DFT results

DFT-PBEsol gives antipolar Pbca-ZrO2 with 6.25% of the host cations replaced by germanium (in-plane cell vectors of the polar phase's (111) plane scaled by -2% biaxial strain, own orientation of lowest energy, one special quasi-random Zr30Ge2O64 cell) (remark: not checked against measurements) an energy relative to the polar Pca21 film of -6.7 meV per formula unit.
DFT-PBEsol predicts that P21/c Hf0.5Zr0.5O2 with 3.12% of the cations replaced by Ca, charge-balanced by O vacancies at 1.56% site concentration (in-plane cell vectors of the polar phase's (111) plane scaled by +1% biaxial strain, own orientation of lowest energy, one special quasi-random Zr16Hf15CaO63 cell) (remark: not checked against measurements) has an energy relative to the polar Pca21 film of 21.8 meV per formula unit.
DFT-r2SCAN gives antipolar HfO2, orthorhombic, SG 61 (Pbca) (coherent with the (011) plane of the polar phase at -2% biaxial strain, in its own most stable orientation) (remark: not checked against measurements) an energy relative to the polar Pca21 film of -21.4 meV per formula unit.
HSE06 on r2SCAN+rVV10 geometries predicts that monoclinic ZrO2, space group P21/c (coherent with the (001) plane of the polar phase at 0% biaxial strain, in its own most stable orientation) (remark: not checked against measurements) has an energy relative to the polar Pca21 film of -52.7 meV per formula unit.
DFT-PBEsol gives polar orthorhombic (Pca21) Hf0.5Zr0.5O2 with Sc on 6.25% of the cation sites and compensating vacancies on 1.56% of the O sites (clamped to the polar phase's (111) plane at 0% biaxial strain, in its own lowest orientation, one quasi-random Hf15Zr15Sc2O63 cell) (remark: not checked against measurements) an energy relative to the polar Pca21 film of -0.2 meV per formula unit.
HSE06 on r2SCAN+rVV10 geometries predicts that tetragonal (P42/nmc) Hf0.5Zr0.5O2:Gd with Gd at a cation-site fraction of 6.25% and compensating V_O at an O-site fraction of 1.56% (in-plane cell vectors of the polar phase's (001) plane scaled by -1% biaxial strain, own orientation of lowest energy, one special quasi-random Hf15Zr15Gd2O63 cell) (remark: the same calculation in r2SCAN+rVV10 missed its lab check; the tetragonal cell is distorted, and is tetragonal only on average) has an energy relative to the polar Pca21 film of 26.9 meV per formula unit.
DFT (LDA) gives antipolar o-ZrO2 (Pbca) with 6.25% Gd cation substitution compensated by 1.56% vacancies on the O sublattice (in-plane cell vectors of the polar phase's (111) plane scaled by -1% biaxial strain, own orientation of lowest energy, one special quasi-random Zr30Gd2O63 cell) (remark: not checked against measurements) an energy relative to the polar Pca21 film of -6.6 meV per formula unit.
HSE06 on r2SCAN+rVV10 geometries gives P21/c Hf0.5Zr0.5O2 with 6.25% of the cations replaced by Ga, charge-balanced by O vacancies at 1.56% site concentration (in-plane cell vectors of the polar phase's (001) plane scaled by +1% biaxial strain, own orientation of lowest energy, one special quasi-random Hf15Zr15Ga2O63 cell) (remark: not checked against measurements) an energy relative to the polar Pca21 film of -59.6 meV per formula unit.
DFT (LDA) predicts that antipolar o-HfO2 (Pbca) with 3.12% Mg cation substitution compensated by 1.56% vacancies on the O sublattice (in-plane cell vectors of the polar phase's (111) plane scaled by -2% biaxial strain, own orientation of lowest energy, one special quasi-random Hf31MgO63 cell) (remark: not checked against measurements) has an energy relative to the polar Pca21 film of -21.8 meV per formula unit.
r2SCAN+rVV10 predicts that t-phase ZrO2 (space group P42/nmc) with 6.25 cation% Ce (in-plane cell vectors of the polar phase's (111) plane scaled by +3% biaxial strain, own orientation of lowest energy, one special quasi-random Zr30Ce2O64 cell) (remark: this method missed its lab check; the tetragonal cell is distorted, and is tetragonal only on average) has an energy relative to the polar Pca21 film of -3.6 meV per formula unit.
r2SCAN+rVV10 gives P21/c ZrO2 with 6.25% of the cations replaced by Ti (in-plane cell vectors of the polar phase's (111) plane scaled by +1% biaxial strain, own orientation of lowest energy, one special quasi-random Zr30Ti2O64 cell) (remark: not checked against measurements) an energy relative to the polar Pca21 film of 18.5 meV per formula unit.
r2SCAN+rVV10 gives polar orthorhombic (Pca21) ZrO2 with Y on 6.25% of the cation sites and compensating vacancies on 1.56% of the O sites (clamped to the polar phase's (111) plane at +1% biaxial strain, in its own lowest orientation, one quasi-random Zr30Y2O63 cell) (remark: not checked against measurements) an energy relative to the polar Pca21 film of 0.0 meV per formula unit.
HSE06 on r2SCAN+rVV10 geometries gives tetragonal (P42/nmc) HfO2:Ba with Ba at a cation-site fraction of 3.12% and compensating V_O at an O-site fraction of 1.56% (in-plane cell vectors of the polar phase's (111) plane scaled by 0% biaxial strain, own orientation of lowest energy, one special quasi-random Hf31BaO63 cell) (remark: the same calculation in r2SCAN+rVV10 missed its lab check; the tetragonal cell is distorted, and is tetragonal only on average) an energy relative to the polar Pca21 film of 46.7 meV per formula unit.
DFT (LDA) gives polar orthorhombic HfO2 (space group 29) with cation-site Ca at 3.12% and compensating O vacancies on 1.56% of the O sublattice (in-plane cell vectors of the polar phase's (111) plane scaled by +2% biaxial strain, own orientation of lowest energy, one special quasi-random Hf31CaO63 cell) (remark: not checked against measurements) an energy relative to the polar Pca21 film of 0.0 meV per formula unit.
r2SCAN+rVV10 predicts that tetragonal (P42/nmc) ZrO2:Al with Al at a cation-site fraction of 6.25% and compensating V_O at an O-site fraction of 1.56% (in-plane cell vectors of the polar phase's (111) plane scaled by -1% biaxial strain, own orientation of lowest energy, one special quasi-random Zr30Al2O63 cell) (remark: this method missed its lab check; the polar phase is strongly distorted) has an energy relative to the polar Pca21 film of -10.2 meV per formula unit.
DFT-r2SCAN gives tetragonal (P42/nmc) Hf0.5Zr0.5O2:La with La at a cation-site fraction of 6.25% and compensating V_O at an O-site fraction of 1.56% (in-plane cell vectors of the polar phase's (111) plane scaled by +1% biaxial strain, own orientation of lowest energy, one special quasi-random Hf15Zr15La2O63 cell) (remark: the same calculation in r2SCAN+rVV10 missed its lab check; the tetragonal cell is distorted, and is tetragonal only on average) an energy relative to the polar Pca21 film of 12.9 meV per formula unit.
DFT (LDA) predicts that polar orthorhombic (Pca21) HfO2 with Ce on 6.25% of the cation sites (clamped to the polar phase's (111) plane at +1% biaxial strain, in its own lowest orientation, one quasi-random Hf30Ce2O64 cell) (remark: not checked against measurements) has an energy relative to the polar Pca21 film of 0.0 meV per formula unit.
HSE06 on r2SCAN+rVV10 geometries gives P21/c ZrO2 with 3.12% of the cations replaced by Mg, charge-balanced by O vacancies at 1.56% site concentration (in-plane cell vectors of the polar phase's (001) plane scaled by -2% biaxial strain, own orientation of lowest energy, one special quasi-random Zr31MgO63 cell) (remark: not checked against measurements) an energy relative to the polar Pca21 film of -47.0 meV per formula unit.
DFT-PBEsol gives polar orthorhombic Hf0.5Zr0.5O2 (space group 29) with cation-site Mg at 3.12% and compensating O vacancies on 1.56% of the O sublattice (in-plane cell vectors of the polar phase's (111) plane scaled by +2% biaxial strain, own orientation of lowest energy, one special quasi-random Zr16Hf15MgO63 cell) (remark: not checked against measurements) an energy relative to the polar Pca21 film of 0.0 meV per formula unit.
HSE06 on r2SCAN+rVV10 geometries gives antipolar Pbca-Hf0.5Zr0.5O2 with 6.25% of the host cations replaced by germanium (in-plane cell vectors of the polar phase's (111) plane scaled by -1% biaxial strain, own orientation of lowest energy, one special quasi-random Hf15Zr15Ge2O64 cell) (remark: not checked against measurements) an energy relative to the polar Pca21 film of 11.4 meV per formula unit.
DFT-PBEsol gives P21/c Hf0.5Zr0.5O2 with 6.25% of the cations replaced by Y, charge-balanced by O vacancies at 1.56% site concentration (in-plane cell vectors of the polar phase's (001) plane scaled by 0% biaxial strain, own orientation of lowest energy, one special quasi-random Hf15Zr15Y2O63 cell) (remark: not checked against measurements) an energy relative to the polar Pca21 film of -37.2 meV per formula unit.
r2SCAN+rVV10 gives P21/c HfO2 with 3.12% of the cations replaced by Sr, charge-balanced by O vacancies at 1.56% site concentration (in-plane cell vectors of the polar phase's (001) plane scaled by -2% biaxial strain, own orientation of lowest energy, one special quasi-random Hf31SrO63 cell) (remark: not checked against measurements) an energy relative to the polar Pca21 film of -21.3 meV per formula unit.
DFT-PBEsol predicts that P21/c HfO2 with 6.25% of the cations replaced by Al, charge-balanced by O vacancies at 1.56% site concentration (in-plane cell vectors of the polar phase's (001) plane scaled by +1% biaxial strain, own orientation of lowest energy, one special quasi-random Hf30Al2O63 cell) (remark: not checked against measurements) has an energy relative to the polar Pca21 film of -55.5 meV per formula unit.
DFT (LDA) gives antipolar orthorhombic (Pbca) ZrO2 with Ba on 3.12% of the cation sites and compensating vacancies on 1.56% of the O sites (clamped to the polar phase's (111) plane at +3% biaxial strain, in its own lowest orientation, one quasi-random Zr31BaO63 cell) (remark: not checked against measurements) an energy relative to the polar Pca21 film of 4.7 meV per formula unit.
HSE06 on r2SCAN+rVV10 geometries gives antipolar Pbca-HfO2 with 6.25% of the host cations replaced by titanium (in-plane cell vectors of the polar phase's (111) plane scaled by -3% biaxial strain, own orientation of lowest energy, one special quasi-random Hf30Ti2O64 cell) (remark: not checked against measurements) an energy relative to the polar Pca21 film of -27.3 meV per formula unit.
DFT-r2SCAN gives t-phase Hf0.5Zr0.5O2 (space group P42/nmc) with 6.25 cation% Ti (in-plane cell vectors of the polar phase's (111) plane scaled by -1% biaxial strain, own orientation of lowest energy, one special quasi-random Hf15Zr15Ti2O64 cell) (remark: the same calculation in r2SCAN+rVV10 missed its lab check; the tetragonal cell is distorted, and is tetragonal only on average) an energy relative to the polar Pca21 film of 26.2 meV per formula unit.
DFT-PBEsol predicts that antipolar o-ZrO2 (Pbca) with 3.12% Sr cation substitution compensated by 1.56% vacancies on the O sublattice (in-plane cell vectors of the polar phase's (111) plane scaled by 0% biaxial strain, own orientation of lowest energy, one special quasi-random Zr31SrO63 cell) (remark: not checked against measurements) has an energy relative to the polar Pca21 film of -9.8 meV per formula unit.
r2SCAN+rVV10 predicts that antipolar orthorhombic (Pbca) ZrO2 with Ca on 3.12% of the cation sites and compensating vacancies on 1.56% of the O sites (clamped to the polar phase's (111) plane at +2% biaxial strain, in its own lowest orientation, one quasi-random Zr31CaO63 cell) (remark: not checked against measurements) has an energy relative to the polar Pca21 film of 0.0 meV per formula unit.
HSE06 on r2SCAN+rVV10 geometries predicts that t-phase HfO2 (space group P42/nmc) with 6.25 cation% Si (in-plane cell vectors of the polar phase's (001) plane scaled by -1% biaxial strain, own orientation of lowest energy, one special quasi-random Hf30Si2O64 cell) (remark: the same calculation in r2SCAN+rVV10 missed its lab check; the tetragonal cell is distorted, and is tetragonal only on average) has an energy relative to the polar Pca21 film of -17.0 meV per formula unit.